DFT results

F on Se's site in free-standing monolayer 1T-PtSe2 by rev-vdW-DF2 (remark: such values missed their lab check) -> transition level above valence band (+1/0) 0.47 eV, transition level below conduction band (+1/0) 0.83 eV, transition level relative to the vacuum level (+1/0) -5.39 eV, transition level above valence band (0/-1) 1.33 eV, transition level below conduction band (0/-1) -0.03 eV, transition level relative to the vacuum level (0/-1) -4.53 eV
quartz (silica) [P3_221], substitutional As on the O site, most stable geometry for each charge state by DD-r2SCAN (remark: the spin is unsure; not checked against measurements) -> transition level above valence band (+1/0) 4.04 eV, pressure coefficient of the transition level's height above the valence band (+1/0) 79 meV/GPa, pressure coefficient of the transition level's depth below the conduction band (+1/0) 50 meV/GPa
Bi adatom on free-standing monolayer 2H-WSe2 by HSE06 (remark: such values missed their lab check) -> transition level above valence band (+1/0) 0.17 eV, transition level below conduction band (+1/0) 1.90 eV, transition level relative to the vacuum level (+1/0) -5.30 eV
sinoite (disilicon dinitride oxide), substitutional La on the Si site by G0W0@r2SCAN + r2SCAN relaxation energies (remark: the carriers may be the host's own; less sure for a partly filled d or f shell; the host's gap may be too narrow; not converged with the cell's size; not checked against measurements) -> transition level above valence band (0/-1) 2.24 eV
hexagonal lanthanum oxide [P-3m1], H interstitial defect by r2SCAN with HSE06 band edges (remark: r2SCAN misplaces the host's 4f levels; a lower state may be missing; a charge may not be stable; the host's gap may be too narrow) -> transition level above valence band (+1/-1) 3.21 eV, transition level below conduction band (+1/-1) 2.07 eV
AlSb [F-43m], interstitial Si by r2SCAN+rVV10 with HSE06 band edges (remark: a lower state may be missing; spin-orbit coupling matters here, and is left out) -> transition level above valence band (+2/+1) 0.78 eV, transition level below conduction band (+2/+1) 0.98 eV, transition level above valence band (+1/0) 1.02 eV, transition level below conduction band (+1/0) 0.74 eV
added Be atom in a-Al2O3, ensemble mean over amorphous models, lowest-energy site in each by DD-PBE0 on r2SCAN geometries (remark: not checked against measurements; a learned potential made the glass; a charge between them is left out, as it didn't stay on the guest) -> transition level above valence band (+2/0) 5.60 eV
beta-silicon carbide, substitutional Y on the C site by G0W0@r2SCAN + r2SCAN relaxation energies (remark: an unsure finite-size correction; less sure for a partly filled d or f shell; not converged with the cell's size; not checked against measurements) -> transition level above valence band (+4/+3) 0.26 eV, transition level above valence band (+3/+2) 1.13 eV
cubic yttrium oxide, Pd interstitial defect by G0W0@r2SCAN + r2SCAN relaxation energies (remark: a lower state may be missing; less sure for a partly filled d or f shell; the host's gap may be too narrow; not converged with the cell's size; not checked against measurements) -> transition level above valence band (+1/0) 3.05 eV, transition level above valence band (0/-2) 5.14 eV
diamond-cubic Ge [Fd-3m], Ca on Ge's site by HSE06 (remark: an unsure finite-size correction; spin-orbit coupling matters here, and is left out; may be too deep; a charge may not be stable; this method missed its lab check) -> transition level above valence band (-1/-2) 0.27 eV, transition level below conduction band (-1/-2) 0.49 eV
In interstitial in hydrogenated amorphous silicon carbonitride (a-SiCN:H, 39 at.% H), ensemble mean over amorphous models, lowest-energy site in each by r2SCAN (remark: not checked against measurements; the glass is a bond-switching model) -> transition level above valence band (+1/0) 2.26 eV
β-silicon nitride, defect pair of a H interstitial defect and substitutional C on the Si site, overall spin moment 0 μB when the defect charge is -1, 1 μB when it is -2 by HSE06 (remark: it has rearranged away from the named sites; one charge is never the lowest (negative U)) -> transition level above valence band (-1/-2) 4.89 eV, transition level below conduction band (-1/-2) 0.87 eV